| Crystal | Space group | Case | Functional | Remark | Result |
|---|---|---|---|---|---|
| IGZO | R3m | aluminum interstitial (Al_i), modeled as ordered, q = +3 defects at 1E20/cm³, no phonon scattering by electrons or holes | PBEsol (partly with r2SCAN force constants) + T-matrix and Boltzmann transport | the same calculation in r2SCAN missed its lab check on dopants that give free carriers; the defect's scattering is probably a little low; the real, disordered material conducts heat much less well | mean phonon-defect scattering rate from the force-constant change alone (0.5 THz) 0.14 ns⁻¹; mean phonon-defect scattering rate from the force-constant change alone (1 THz) 2.9 ns⁻¹; mean phonon-defect scattering rate from the force-constant change alone (1.5 THz) 78 ns⁻¹; mean phonon-defect scattering rate from the force-constant change alone (2 THz) 120 ns⁻¹; mean phonon-defect scattering rate from the force-constant change alone (3 THz) 130 ns⁻¹; mean phonon-defect scattering rate from the force-constant change alone (4 THz) 130 ns⁻¹ |
| beta-gallium sesquioxide | C2/m | gold replacing gallium (AuGa), octahedral Ga position, charge q = 0, defect density 1e20 cm⁻³ | PBEsol (partly with r2SCAN force constants) + T-matrix and Boltzmann transport | the same calculation in r2SCAN missed its lab check; the longest shear waves are probably too slow | mean phonon-defect scattering rate from the force-constant change alone (1 THz) 0.29 ns⁻¹ |